DFT results

| compound | space group | case | functional | remark | result | experimental value |
|---|---|---|---|---|---|---|
| InLiMgO₃ (010) | Imm2, orthorhombic | d_slab = 4.3 Å | DFT (r2SCAN) | - | electron affinity (EA) 2.97 eV | - |
| BCa₃O₃Sb | P6₃/mmc, hexagonal | B-site Ge, 1/6 substitution | r²SCAN+D3(BJ)-ATM | - | cell spin magnetic moment 1 Bohr magnetons; highest spin magnetic moment among all atomic sites 0.103 Bohr magnetons | - |
| CaCl₈Cu₂Sr | I422, tetragonal | - | DFT-LDA | - | calculated band gap E_g 0.00 eV | - |
| cesium tetrachloromanganate(II) | C2/m, monoclinic | - | DFT-LDA | - | highest spin magnetic moment among all atomic sites 4.658 Bohr magnetons | Cs2MnCl4 (α (low-temperature, K2NiF4 type), I4/mmm): ordered moment = 4.9 μB (for Mn, 4.2 K, neutron diffraction) |
| niobium disulfide | P4₂/mnm, tetragonal | - | HISS | - | calculated band gap E_g 0.00 eV | NbS2 (2H, P63/mmc): band gap = 0 eV (a metal, no gap) |
| ScFeC2 | P4/nmm | (100) surface, 9.9 Å film | r²SCAN+rVV10 | - | mean density of states in a window of roughly ±0.2 eV centred on E_F 0.297 states/eV per atom; DOS spin polarization near E_F 2.25 %; highest spin magnetic moment among all atomic sites 2.832 Bohr magnetons | - |
| Zr2Cu2GeSiP2 | P-4m2 | neutral P-on-Cu antisite (site 2 of 2), 32-atom cell, from the pure elements | DFT (r2SCAN) | - | energy of formation 3.23 eV | - |
| O₇PSn₂Sr₄ | Cm, monoclinic | middle dopant pair | MS0 | doubtful: it includes the strain energy of another functional's geometry | pair interaction energy (negative = attractive) -3.788 eV | - |
| AuInTe₃Zr (010) | P2₁/m, monoclinic | d_slab = 8.1 Å | DFT (r2SCAN) | - | ionization potential (IP) 5.13 eV | - |
| ilmenite-type zinc metagermanate | R3̄, rhombohedral | Ge-site Mn, 1/8 substitution | r²SCAN+rVV10 | - | cell spin magnetic moment 3 Bohr magnetons; highest spin magnetic moment among all atomic sites 2.624 Bohr magnetons | - |
| C₂N₅Nb₄Ta₃ | P3m1, trigonal | N-site S (site 1 of 5), with 6.67% sulfur | DFT (r2SCAN) | - | length of lattice vector a 2.993 Å; cell parameter along the c axis 20.25 Å; average distance from the dopant site to its 6 nearest neighbors 2.367 Å; volumetric strain based on volume per atom 2.027 % | - |
| I₄PSb₃Zn₄ | Cm, monoclinic | - | HSE06+D3(BJ) | - | photon energy at which the absorption coefficient reaches 10 μm⁻¹ 2.567 eV; optical reflectivity at a wavelength of 589 nm 26.50 %; n at 589 nm 3.121; extinction coefficient at 589 nm 0.054; n at 193 nm 1.492; extinction coefficient at 193 nm 2.103 | - |
| L12 Fe₃Ge | - | Ge-site Pd, 1/8 substitution | BEEF-vdW | doubtful | cell spin magnetic moment 55.01 Bohr magnetons | - |
| 4Hb-tantalum disulfide | - | Ta-site Gd (site 2 of 2), with 6.25% gadolinium | HSE06+D3(BJ) | - | highest spin magnetic moment among all atomic sites 7.026 Bohr magnetons | - |
| Ag₂Ir₂Ni₅Pt₇ | I4̄2m, tetragonal | - | PET-OMat-S (machine-learned potential) | - | bulk modulus K 199 GPa | - |
| CaIrO3 | Pnma | (001) surface, 7.9 Å film | DFT (r2SCAN) | - | mean density of states in a window of roughly ±0.2 eV centred on E_F 0.625 states/eV per atom | - |